DFT results

| compound | symmetry | case | theory | result |
|---|---|---|---|---|
| scandium indium nitride Sc4InN5 | R-3m | (0001) in-plane biaxial strain of -1% | WC | hole effective mass m_h* harmonically averaged over directions 0.378 m0 |
| VTiCN | P4/mmm | under uniaxial strain of -1% in the [001] direction | PW91 | DOS near E_F (about ±0.2 eV) 0.532 states/eV per atom; mean carrier speed at the Fermi energy 4.909 10⁵ m/s |
| cubic perovskite PbHfO3 | - | - | DFT-PBE | a-axis length 4.155 Å |
| niobium vanadium oxide NbVO4 | I41md | - | PET-OMat-S (machine-learned potential) | volume per atom 11.6 Å3/atom |
| K2CaV4O12 | P4/mmm | - | PBE+U | largest on-site spin moment 0.000 μ_B |
| ZrTi3O8 | P2/m | -3% biaxial strain in the (010) plane | GW (G0W0 from PBE) | calculated band gap 3.45 eV |
| Ga7P6As | Imm2 | +2% uniaxial strain along [100], other dimensions held | DFT-PBE | hole effective mass m_h* harmonically averaged over directions 0.173 m0; total energy per atom referenced to zero strain 3.616 meV/atom; stress along the uniaxial loading direction (positive for tension) 2.817 GPa |
| lanthanum nickel phosphide LaNiP | P63/mmc | - | DFT-PBE | largest on-site spin moment 0.000 μ_B |